DFT results

the RPA on formation and cohesion (on r²SCAN's orbitals) predicts that HfTe (I41md, no. 109) has a random-phase-approximation (RPA) formation energy of -0.73 eV per atom and a RPA atomization energy per atom of 5.02 eV per atom.

r²SCAN+rVV10 predicts that TbInZrS5 (P21/c) has an average volume per atom of 22.0 Å3/atom.

r2SCAN meta-GGA predicts that InMo2O6 (C2/m) (remark: the magnetic order is undecided) has a net magnetic moment μ of 0.00 Bohr magnetons per atom.

DFT (PBEsol) predicts that Cr5Si3 (11-20) (P63/mcm, no. 193) has a work function φ of 4.92 eV.

r²SCAN+DMFT on the frontier bands at 600 K, paramagnetic predicts that vanadium dioxide(R) (bands: r2scan, kelvin: 600) has a calculated electronic gap of the paramagnetic phase from dynamical mean-field theory applied to the frontier bands of 0.0 eV. In the lab, VO2 (monoclinic M1, P21/c) shows a band gap of 0.7 eV (approximate, insulating phase below 68 C).

r²SCAN+rVV10 predicts that nickel(III) sulfide (Pmn21, no. 31) has a ΔHf of -0.43 eV per atom.

r2SCAN meta-GGA gives Ga2RuTi3Ge3 (P1, no. 1) a ΔHf of -0.54 eV per atom.

r²SCAN+U gives WMn2F7 (C2, no. 5) a volumetric mass density of 5.23 g/cc and a ΔE vs. competing phases of 53 meV atom⁻¹.